{"formula": "Hf3ZrS7Se", "sg": "Cm", "case": "-2.4% uniaxial strain along [010]", "xc": "PET-OMat-S+D3(BJ) (machine-learned potential)", "ΔE vs. the undeformed cell [meV per atom]": 5.067, "axial stress under uniaxial loading (tensile positive) [GPa]": -3.172}
{"formula": "fluorite-type cobalt disilicide", "case": "+0.8% biaxial strain parallel to (110)", "xc": "GFN1-xTB (tight binding)", "ΔE vs. the undeformed cell [meV per atom]": 1.190, "average in-plane stress (tensile positive) [GPa]": 1.558}
{"formula": "AgInI2", "sg": "No. 140", "case": "+2% equibiaxial strain in (110), other strain components zero", "xc": "GGA-PBEsol", "ΔE vs. the undeformed cell [meV per atom]": 3.951, "average in-plane stress (tensile positive) [GPa]": 0.969}
{"formula": "ordered Sn0.5Ge0.125Si0.375", "sg": "No. 25", "case": "+2.4% biaxial strain parallel to (010)", "xc": "GGA-PBE", "ΔE vs. the undeformed cell [meV per atom]": 10.54, "average in-plane stress (tensile positive) [GPa]": 2.386}
{"formula": "Cu2CdSnO4", "sg": "No. 164", "case": "+1.6% equibiaxial strain in (11-20), other strain components zero", "xc": "DFT-LDA", "ΔE vs. the undeformed cell [meV per atom]": 6.337, "average in-plane stress (tensile positive) [GPa]": 4.691}
{"formula": "Ruddlesden–Popper Sr4V3O10", "case": "-0.5% biaxial strain parallel to (001)", "xc": "SevenNet-l3i5 (machine-learned potential)", "ΔE vs. the undeformed cell [meV per atom]": 0.289, "average in-plane stress (tensile positive) [GPa]": -0.713}
{"formula": "ordered Hf0.25Ti0.75N", "sg": "No. 65", "case": "+2% equibiaxial strain in (001), other strain components zero", "xc": "PET-OMAD-S (machine-learned potential)", "ΔE vs. the undeformed cell [meV per atom]": 14.34, "average in-plane stress (tensile positive) [GPa]": 11.32}
{"formula": "Zr5Al2C3", "sg": "No. 166", "case": "+0.8% biaxial strain parallel to (11-20)", "xc": "PET-MAD-S 1.6 (machine-learned potential)", "ΔE vs. the undeformed cell [meV per atom]": 1.877, "average in-plane stress (tensile positive) [GPa]": 2.267}
{"formula": "ZrO2", "sg": "P42/nmc", "case": "+3.6% biaxial strain in the (001) plane", "xc": "GGA-PBE", "ΔE vs. the undeformed cell [meV per atom]": 44.97, "average in-plane stress (tensile positive) [GPa]": 16.77}
{"formula": "W6Mo", "sg": "No. 148", "case": "+4.5% biaxial strain parallel to (0001)", "xc": "r²SCAN", "ΔE vs. the undeformed cell [meV per atom]": 105.2, "average in-plane stress (tensile positive) [GPa]": 22.26}
{"formula": "Fe8Co5Pd3", "sg": "No. 35", "case": "+1.5% biaxial strain parallel to (001)", "xc": "EAM (force field)", "remark": "doubtful: it relaxed to a cell whose proportions differ from the given one's by over 8%", "ΔE vs. the undeformed cell [meV per atom]": 5.097, "average in-plane stress (tensile positive) [GPa]": 4.354}
{"formula": "Zr3Si3N8", "sg": "P-6", "case": "-1.6% biaxial strain in the (0001) plane", "xc": "GGA-PBE", "ΔE vs. the undeformed cell [meV per atom]": 6.412, "average in-plane stress (tensile positive) [GPa]": -4.076}
{"formula": "Cu2AlGaO4", "sg": "No. 164", "case": "-2.4% biaxial strain parallel to (10-10)", "xc": "GGA-PBE", "ΔE vs. the undeformed cell [meV per atom]": 17.15, "average in-plane stress (tensile positive) [GPa]": -10.63}
{"formula": "MgZn5O6", "sg": "No. 146", "case": "+2% equibiaxial strain in (0001), other strain components zero", "xc": "MACE-MPA-0 (machine-learned potential)", "ΔE vs. the undeformed cell [meV per atom]": 8.535, "average in-plane stress (tensile positive) [GPa]": 5.261}
{"formula": "bulk Janus 3R-MoSSe", "case": "+3% uniaxial strain parallel to [11-20]", "xc": "GFN1-xTB (tight binding)", "ΔE vs. the undeformed cell [meV per atom]": 6.287, "axial stress under uniaxial loading (tensile positive) [GPa]": 3.489}
{"formula": "t-tellurium", "case": "+1.5% biaxial strain parallel to (11-20)", "xc": "PBE+D3(BJ)", "ΔE vs. the undeformed cell [meV per atom]": 3.752, "average in-plane stress (tensile positive) [GPa]": 1.209}
{"formula": "aluminum niobate", "sg": "No. 65", "case": "+2% uniaxial strain parallel to [001]", "xc": "r²SCAN", "ΔE vs. the undeformed cell [meV per atom]": 4.911, "axial stress under uniaxial loading (tensile positive) [GPa]": 7.610}
{"formula": "PbSiGe6", "sg": "No. 38", "case": "-1.6% uniaxial strain parallel to [010]", "xc": "GFN1-xTB (tight binding)", "ΔE vs. the undeformed cell [meV per atom]": 1.687, "axial stress under uniaxial loading (tensile positive) [GPa]": -1.242}
{"formula": "In3Al3N5P", "sg": "P3m1", "case": "+0.75% biaxial strain in the (0001) plane", "xc": "r²SCAN", "ΔE vs. the undeformed cell [meV per atom]": 1.223, "average in-plane stress (tensile positive) [GPa]": 1.970}
{"formula": "GeSi2", "sg": "No. 12", "case": "-3% biaxial strain parallel to (001)", "xc": "PET-MAD-S 1.6 (machine-learned potential)", "ΔE vs. the undeformed cell [meV per atom]": 19.82, "average in-plane stress (tensile positive) [GPa]": -5.209}
{"formula": "HfZrTaNb2N5", "sg": "Imm2", "case": "+3.6% shear strain between [001] and [100]", "xc": "PET-OMat-S (machine-learned potential)", "ΔE vs. the undeformed cell [meV per atom]": 8.897, "tangential stress [GPa]": 6.979}
{"formula": "InGa3Al2N6", "sg": "No. 6", "case": "-1% uniaxial strain parallel to [010]", "xc": "r²SCAN", "ΔE vs. the undeformed cell [meV per atom]": 1.059, "axial stress under uniaxial loading (tensile positive) [GPa]": -2.789}
{"formula": "half-Heusler yttrium platinum bismuthide", "case": "-4.5% biaxial strain parallel to (111)", "xc": "r²SCAN", "ΔE vs. the undeformed cell [meV per atom]": 60.82, "average in-plane stress (tensile positive) [GPa]": -8.852}
{"formula": "MgCd2CoO4", "sg": "No. 8", "case": "-3% uniaxial strain parallel to [001]", "xc": "MACE-MPA-0 (machine-learned potential)", "ΔE vs. the undeformed cell [meV per atom]": 3.621, "axial stress under uniaxial loading (tensile positive) [GPa]": -2.439}
{"formula": "ordered TiSi0.75Ge0.25", "sg": "No. 47", "case": "-1% biaxial strain parallel to (010)", "xc": "GGA-PBEsol", "remark": "doubtful", "ΔE vs. the undeformed cell [meV per atom]": 2.475}
{"formula": "ordered Ge0.25Si0.75O2", "sg": "No. 143", "case": "+1% biaxial strain parallel to (10-10)", "xc": "GGA-PBE", "ΔE vs. the undeformed cell [meV per atom]": 1.468, "average in-plane stress (tensile positive) [GPa]": 1.610}
{"formula": "In6GaSb7", "sg": "No. 160", "case": "+0.8% biaxial strain parallel to (0001)", "xc": "GGA-PBE", "ΔE vs. the undeformed cell [meV per atom]": 1.096, "average in-plane stress (tensile positive) [GPa]": 0.612}
{"formula": "FeNi3B3", "sg": "Cc", "case": "-1.6% biaxial strain in the (001) plane", "xc": "SevenNet-l3i5 (machine-learned potential)", "ΔE vs. the undeformed cell [meV per atom]": 5.883, "average in-plane stress (tensile positive) [GPa]": -7.006}
{"formula": "ZrTiInN", "sg": "No. 187", "case": "-2.25% biaxial strain parallel to (0001)", "xc": "MACE-MPA-0 (machine-learned potential)", "ΔE vs. the undeformed cell [meV per atom]": 12.40, "average in-plane stress (tensile positive) [GPa]": -5.783}
{"formula": "HfO2", "sg": "P-3m1", "case": "+5.4% shear strain between [11-20] and [0001]", "xc": "DFT-LDA", "ΔE vs. the undeformed cell [meV per atom]": 0.224, "tangential stress [GPa]": 0.100}
{"formula": "Al5NP4", "sg": "No. 44", "case": "+0.8% uniaxial strain parallel to [010]", "xc": "PET-OMAD-S (machine-learned potential)", "ΔE vs. the undeformed cell [meV per atom]": 0.538, "axial stress under uniaxial loading (tensile positive) [GPa]": 1.100}
{"formula": "Cu2InGaO4", "sg": "P2/m", "case": "-3% uniaxial strain along [100], other dimensions held", "xc": "PET-MAD-S 1.6 (machine-learned potential)", "ΔE vs. the undeformed cell [meV per atom]": 7.893, "axial stress under uniaxial loading (tensile positive) [GPa]": -7.087}